DFT results

clean (110) surface of tungsten, reaction Hf(OtBu)4 → C16H35HfO4* + H* (by C-H scission; Hf(OtBu)4 = tetrakis(tert-butoxo)hafnium) at a full inhibitor layer of trimethoxy(propyl)silane (bound by Si(nPr)(OMe)3 → SiC5H13O2* + CH2O* + ½ H2; 2.0 per nm²), less one molecule per cell,, 1.48 nm² cell by r2SCAN+rVV10 (remark: the reference layer relaxed to a lower form) → transition-state Bader charge of the reacting W atom 0.25 e, transition-state Bader charge of the reacting C atom -0.24 e, transition-state Bader charge of the reacting H atom -0.15 e
hydroxylated α-Al2O3(0001) with 15.3 × 10¹⁴ bridging OH cm⁻² and 4.4 × 10¹⁴ adsorbed HF cm⁻², removal of one surface atom as AlF3(g), 1.37 nm² cell by HSE06//r2SCAN+rVV10 (remark: not checked against measurements; a rebuilt layer, which a real surface needn't reach; an upper bound) → removal energy at the easiest site found, with any ligands taken from the surface 3.74 eV
adsorption of CH4 on bare hexagonal La2O3(0001), coverage 0.83 per nm², intact by ωB97M-V//r2SCAN+rVV10 → E_ads (negative for stable adsorption) -0.22 eV
monoclinic ZrO2 [P21/c], Re on Zr's site, net spin 1 μB at charge +2 and 2 μB at charge +1 by HISS (remark: the host also self-traps holes; such values missed their lab check) → vertical emission energy for radiative hole capture at charge state +1 1.21 eV, vertical absorption energy for exciting a valence band electron to the defect at charge +2 3.38 eV